Within ωB97X-D3(BJ), the reactant complex of the gas-phase protolysis Al(CH3)3 + (CH3)2NNH2 → Al(CH3N(CH3)NH)(CH3)2 + CH4 (singlet) is found to have a H–C separation for the bond created by the reaction of 2.68 angstrom and a H-C Mayer bond order (bond formed by the reaction) of 0.00. Within LAK on r²SCAN geometries, an O atom (bonded to 3 In and 1 Ga; 3.21 Å from the defect) at an O vacancy holding one H (charge +1; as H on metal; the missing O was bonded to 2 In and 2 Ga; nearest metals Ga at 2.0 Å, In at 2.0 Å, In at 2.2 Å, Ga at 2.5 Å and Ga at 3.7 Å) in amorphous indium-gallium oxide (2:1 In:Ga) (remark: such values missed their lab check; a learned potential made the glass) is found to have a ¹⁷O C_Q of 2.03 MHz. Within LDA, a 6-layer stack of MoS2 in AbA BcB CaC BcB CaC BcB stacking (sites lettered from the bottom, anions in capitals) (remark: not checked against measurements) is found to have a vdW gap d$_{vdW}$ between layers 1 and 2 from the bottom (atomic plane to atomic plane) of 2.889 angstrom, a vdW gap d$_{vdW}$ between layers 2 and 3 from the bottom (atomic plane to atomic plane) of 2.894 angstrom, a vdW gap d$_{vdW}$ between layers 3 and 4 from the bottom (atomic plane to atomic plane) of 2.898 angstrom, a vdW gap d$_{vdW}$ between layers 4 and 5 from the bottom (atomic plane to atomic plane) of 2.897 angstrom and a vdW gap d$_{vdW}$ between layers 5 and 6 from the bottom (atomic plane to atomic plane) of 2.889 angstrom. the second transition state in the aqueous cleavage of the B-N bond of B(NH2)2-NHB(NH2)2 (a cluster model of boron nitride) by HF (3 further explicit waters, etchant at 1 mol/L, associative path; at this point: H transfer) was studied in ωB97M-V/SMD//B3LYP-D4, where its Wiberg bond index of the B–N bond to the leaving group equals 0.74, its IAO net charge q(B) of the central atom equals 0.86 e and its leaving N atom charge (IAO) equals -0.79 e.